Computed values

[PET-MAD-S 1.6 (machine-learned potential)] HfNb2VC4 (11-20) [R3m], film 4.7 angstroms in thickness: surface energy = 3.65 J/m^2
[DFT (PBE)] marcasite lithium superoxide (001), film 5.3 angstroms in thickness: surface energy = 0.20 J/m^2